When RbCrSnSe4 (Pm) is calculated with r2SCAN+rVV10 shifted to the HSE06 gap, the calculated absorption threshold measured from the band-gap energy is 0.46 eV, the direct absorption onset at α = 10 μm⁻¹ is 2.36 eV, the direct optical absorption coefficient α at λ = 589 nm is 4.7 per μm and the ideal PCE at 0.5 μm absorber thickness (direct transitions only) is 19.7 %.
We ran r2SCAN+rVV10 shifted to the HSE06 gap on Li2CaIrCl8 (P-1) and found that its calculated absorption threshold measured from the band-gap energy is 0.05 eV and its direct absorption onset at α = 10 μm⁻¹ is 1.70 eV.
We ran r2SCAN+rVV10 shifted to the HSE06 gap on RbVH₂Cl₈ (#2) and found that its calculated absorption threshold measured from the band-gap energy is 0.12 eV, its direct absorption onset at α = 10 μm⁻¹ is 2.13 eV, its direct optical absorption coefficient α at λ = 589 nm is 4.7 per μm and its ideal PCE at 0.5 μm absorber thickness (direct transitions only) is 20.2 %.
When LiTlO (#59) is calculated with r2SCAN+rVV10 shifted to the HSE06 gap, the calculated absorption threshold measured from the band-gap energy is 0.41 eV, the direct absorption onset at α = 10 μm⁻¹ is 2.06 eV and the ideal PCE at 0.5 μm absorber thickness (direct transitions only) is 20.4 %.
When BaIn4Te7 (Pmn21) is calculated with r2SCAN+rVV10 shifted to the HSE06 gap, the calculated absorption threshold measured from the band-gap energy is 0.19 eV, the direct absorption onset at α = 10 μm⁻¹ is 2.37 eV, the direct optical absorption coefficient α at λ = 589 nm is 6.2 per μm and the ideal PCE at 0.5 μm absorber thickness (direct transitions only) is 24.1 %.
We ran r2SCAN shifted to the HSE06 gap on IrPTe (#31) and found that its calculated absorption threshold measured from the band-gap energy is 0.94 eV, its direct absorption onset at α = 10 μm⁻¹ is 2.19 eV, its direct optical absorption coefficient α at λ = 589 nm is 6.5 per μm and its ideal PCE at 0.5 μm absorber thickness (direct transitions only) is 10.1 %.
When LiCaUN₃ (#11) is calculated with r2SCAN shifted to the HSE06 gap, the calculated absorption threshold measured from the band-gap energy is 0.13 eV, the direct absorption onset at α = 10 μm⁻¹ is 3.13 eV, the direct optical absorption coefficient α at λ = 589 nm is 0.00 per μm and the ideal PCE at 0.5 μm absorber thickness (direct transitions only) is 6.8 %.
When Sr₂YbAsCl₃ (#123) is calculated with r2SCAN+rVV10 shifted to the HSE06 gap, the calculated absorption threshold measured from the band-gap energy is 0.00 eV, the direct absorption onset at α = 10 μm⁻¹ is 2.12 eV, the direct optical absorption coefficient α at λ = 589 nm is 8.6 per μm and the ideal PCE at 0.5 μm absorber thickness (direct transitions only) is 21.5 %.
When Ba₂WN₃ (#2) is calculated with r2SCAN shifted to the HSE06 gap, the calculated absorption threshold measured from the band-gap energy is 0.14 eV, the direct absorption onset at α = 10 μm⁻¹ is 2.32 eV, the direct optical absorption coefficient α at λ = 589 nm is 8.7 per μm and the ideal PCE at 0.5 μm absorber thickness (direct transitions only) is 28.8 %.
When KTlSnSe₂ (#12) is calculated with r2SCAN+rVV10 shifted to the HSE06 gap, the calculated absorption threshold measured from the band-gap energy is 0.24 eV, the direct absorption onset at α = 10 μm⁻¹ is 2.58 eV, the direct optical absorption coefficient α at λ = 589 nm is 4.9 per μm and the ideal PCE at 0.5 μm absorber thickness (direct transitions only) is 24.5 %.
When Cu5Sc5O13 (P1) is calculated with r2SCAN shifted to the HSE06 gap, the calculated absorption threshold measured from the band-gap energy is 0.08 eV, the direct absorption onset at α = 10 μm⁻¹ is 0.95 eV, the direct optical absorption coefficient α at λ = 589 nm is 15 per μm and the ideal PCE at 0.5 μm absorber thickness (direct transitions only) is 25.2 %.
When Rb6InP3 (P1) is calculated with r2SCAN+rVV10 shifted to the HSE06 gap, the calculated absorption threshold measured from the band-gap energy is 0.19 eV, the direct absorption onset at α = 10 μm⁻¹ is 2.16 eV, the direct optical absorption coefficient α at λ = 589 nm is 8.5 per μm and the ideal PCE at 0.5 μm absorber thickness (direct transitions only) is 27.3 %.
When KYTe₂ (#166) is calculated with r2SCAN shifted to the HSE06 gap+SOC, the calculated absorption threshold measured from the band-gap energy is 1.04 eV, the direct absorption onset at α = 10 μm⁻¹ is 2.88 eV, the direct optical absorption coefficient α at λ = 589 nm is 0.00 per μm and the ideal PCE at 0.5 μm absorber thickness (direct transitions only) is 4.4 %.
When Tl₂Au₄S₃ (#59) is calculated with r2SCAN shifted to the HSE06 gap, the calculated absorption threshold measured from the band-gap energy is 0.25 eV, the direct absorption onset at α = 10 μm⁻¹ is 2.43 eV, the direct optical absorption coefficient α at λ = 589 nm is 6.0 per μm and the ideal PCE at 0.5 μm absorber thickness (direct transitions only) is 21.5 %.
We ran r2SCAN+U shifted to the HSE06 gap on Sr₂CoIrO₆ (#2) and found that its calculated absorption threshold measured from the band-gap energy is 0.22 eV, its direct absorption onset at α = 10 μm⁻¹ is 1.71 eV, its direct optical absorption coefficient α at λ = 589 nm is 43 per μm and its ideal PCE at 0.5 μm absorber thickness (direct transitions only) is 26.9 %.
We ran r2SCAN shifted to the HSE06 gap+SOC on KRhTe₂ (#164) and found that its calculated absorption threshold measured from the band-gap energy is 0.74 eV, its direct absorption onset at α = 10 μm⁻¹ is 1.65 eV, its direct optical absorption coefficient α at λ = 589 nm is 53 per μm and its ideal PCE at 0.5 μm absorber thickness (direct transitions only) is 10.9 %.
When Co3OF5 (Pmn21) is calculated with r2SCAN+U shifted to the HSE06 gap, the calculated absorption threshold measured from the band-gap energy is 0.01 eV, the direct absorption onset at α = 10 μm⁻¹ is 2.94 eV, the direct optical absorption coefficient α at λ = 589 nm is 0.00 per μm and the ideal PCE at 0.5 μm absorber thickness (direct transitions only) is 8.9 %.
We ran r2SCAN+rVV10 shifted to the HSE06 gap on YZn₃Sb₃ (#194) and found that its calculated absorption threshold measured from the band-gap energy is 0.80 eV, its direct absorption onset at α = 10 μm⁻¹ is 1.51 eV, its direct optical absorption coefficient α at λ = 589 nm is 35 per μm and its ideal PCE at 0.5 μm absorber thickness (direct transitions only) is 2.0 %.
When KCu₂VCl₈ (#2) is calculated with r2SCAN+rVV10 shifted to the HSE06 gap, the calculated absorption threshold measured from the band-gap energy is 0.12 eV, the direct absorption onset at α = 10 μm⁻¹ is 0.97 eV, the direct optical absorption coefficient α at λ = 589 nm is 6.2 per μm and the ideal PCE at 0.5 μm absorber thickness (direct transitions only) is 22.7 %.
We ran r2SCAN+rVV10 shifted to the HSE06 gap on Na₂RuBr₆ (#14) and found that its calculated absorption threshold measured from the band-gap energy is 0.02 eV, its direct absorption onset at α = 10 μm⁻¹ is 1.76 eV, its direct optical absorption coefficient α at λ = 589 nm is 0.48 per μm and its ideal PCE at 0.5 μm absorber thickness (direct transitions only) is 27.1 %.
When Rb₂ThUN₄ (#10) is calculated with r2SCAN shifted to the HSE06 gap, the calculated absorption threshold measured from the band-gap energy is 0.31 eV, the direct absorption onset at α = 10 μm⁻¹ is 3.16 eV, the direct optical absorption coefficient α at λ = 589 nm is 0.00 per μm and the ideal PCE at 0.5 μm absorber thickness (direct transitions only) is 8.1 %.
We ran r2SCAN shifted to the HSE06 gap on Sr3PuRe2N8 (P-3m1) and found that its calculated absorption threshold measured from the band-gap energy is 0.09 eV, its direct absorption onset at α = 10 μm⁻¹ is 2.82 eV, its direct optical absorption coefficient α at λ = 589 nm is 0.00 per μm and its ideal PCE at 0.5 μm absorber thickness (direct transitions only) is 17.1 %.
We ran r2SCAN+U shifted to the HSE06 gap on SrCeO₂I (#63) and found that its calculated absorption threshold measured from the band-gap energy is 0.64 eV, its direct absorption onset at α = 10 μm⁻¹ is 6.12 eV, its direct optical absorption coefficient α at λ = 589 nm is 0.00 per μm and its ideal PCE at 0.5 μm absorber thickness (direct transitions only) is 5.1 %.
When SrMg₂MnH₈ (#164) is calculated with r2SCAN shifted to the HSE06 gap, the calculated absorption threshold measured from the band-gap energy is 0.49 eV, the direct absorption onset at α = 10 μm⁻¹ is 2.98 eV, the direct optical absorption coefficient α at λ = 589 nm is 0.00 per μm and the ideal PCE at 0.5 μm absorber thickness (direct transitions only) is 3.6 %.